First-principles data

We ran r2SCAN+rVV10 on the etch step *ZnF + HF(g) → *ZnF-F + H (on 1 O) (HF splitting its H-F bond) on fluorinated wurtzite ZnO(0001), with 5.6 bridging F per nm² (at a site with one O that starts bonded to Zn at 1.93, Zn at 1.93, Zn at 1.93 and Zn at 1.98 Å, 1.08 nm² cell) (remark: not checked against measurements; other bonds change too; the polar slab has an unscreened field) and found that its energy of the same dissociation (from the separated reactants to its lowest product found, which may be bonded otherwise than in the equation) is -1.01 eV.
When the etch step *ZnF + HF(g) → *ZnF-F + H (on 1 O) (HF splitting its H-F bond; once the site has reacted with 1 HF) on amorphous InGaZnO₄ with no adsorbates or capping groups (at a site with one Zn that starts bonded to F at 1.96, O at 1.96, O at 1.98 and O at 2.04 Å, 1.16 nm² cell) is calculated with rev-vdW-DF2//r2SCAN+rVV10 (remark: not checked against measurements; an adsorbed atom ends beneath the surface; one patch of a glass that a learned potential made; other bonds change too; the reference surface relaxed to a lower form), the energy of the same dissociation (from the separated reactants to its lowest product found, which may be bonded otherwise than in the equation) is -1.17 eV.
When the etch step *HfCl + HCl(g) → *HfCl-Cl + H (on 1 O) (HCl splitting its H-Cl bond; once the site has reacted with 1 HCl) on clean m-HfO₂(001) (1.06 nm² cell) is calculated with ωB97M-V//r2SCAN+rVV10 (remark: not checked against measurements; other bonds change too; the surface is metastable, as it has a lower form), the energy of the same dissociation (from the separated reactants to its lowest product found, which may be bonded otherwise than in the equation) is -1.57 eV.
We ran r2SCAN+rVV10 on the etch step HF(g) → F (on 1 Ti) + H (on 1 O) (HF splitting its H-F bond, starting over Ti and O) on fluorinated anatase TiO2(001), with 4.7 terminal F per nm² (1.28 nm² cell) (remark: not checked against measurements; other bonds change too) and found that its energy of the same dissociation (from the separated reactants to its lowest product found, which may be bonded otherwise than in the equation) is -1.06 eV.
When the etch step HBr(g) → Br (on 2 Zr) + H (on 1 O) (HBr splitting its H-Br bond, starting over Zr and O) on clean monoclinic ZrO₂(001) surface (1.07 nm² cell) is calculated with HSE06-D3(BJ)//r2SCAN+rVV10 (remark: not checked against measurements; other bonds change too; the surface is metastable, as it has a lower form), the energy of the same dissociation (from the separated reactants to its lowest product found, which may be bonded otherwise than in the equation) is -2.99 eV.